Simulation summary

According to GFN1-xTB (tight binding), trigonal In6P5N [P31m] (remark: without LO-TO splitting) has a highest optical phonon frequency at Γ of 392 1/cm.
According to PET-OMat-S (machine-learned potential), tetragonal Cu-Ni-Ag-Al compound CuNi2AgAl4 [P4/mmm] (remark: without LO-TO splitting) has a highest optical phonon frequency at Γ of 318 1/cm.
According to PET-OMat-S (machine-learned potential), orthorhombic hafnium tantalum titanium silicide HfTaTi2Si4 [Pmm2] (remark: without LO-TO splitting) has a highest optical phonon frequency at Γ of 383 1/cm.
According to DFT-PBEsol, trigonal Ga2PAs [P3m1] (remark: without LO-TO splitting) has a highest optical phonon frequency at Γ of 350 1/cm.
According to PET-OMat-S (machine-learned potential), tetragonal WGeSi [I4mm] (P = 3 GPa) (remark: without LO-TO splitting) has a highest optical phonon frequency at Γ of 357 1/cm.
According to MACE-MPA-0 (machine-learned potential), rhombohedral AgZn3SbO6 [R-3c] (remark: without LO-TO splitting) has a highest optical phonon frequency at Γ of 677 1/cm.
According to DFT (LDA), tetragonal barium zirconium titanium oxide Ba2ZrTiO6 [I4mm] (in the Pb2ZrTiO6 lattice) (remark: without LO-TO splitting) has a highest optical phonon frequency at Γ of 832 1/cm.
At the PET-OMat-S (machine-learned potential) level, cubic yttrium iron oxide YFeO3 [Pm-3m] (remark: without LO-TO splitting) shows a highest optical phonon frequency at Γ of 694 1/cm.
According to DFT (LDA), orthorhombic GaAlAsSb [I2_12_12_1] (remark: without LO-TO splitting) has a highest optical phonon frequency at Γ of 358 1/cm.
According to DFT-PBEsol, half-Heusler ScPtSb (remark: without LO-TO splitting) has a highest optical phonon frequency at Γ of 229 1/cm.
At the PBE+D3(BJ) level, trigonal zinc tin sulfide ZnSnS3 [P3m1] (relaxed from P3m1) (remark: without LO-TO splitting) shows a highest optical phonon frequency at Γ of 391 1/cm.
According to PET-OMat-S (machine-learned potential), HfV2O6 [C2] (remark: without LO-TO splitting) has a highest optical phonon frequency at Γ of 948 1/cm.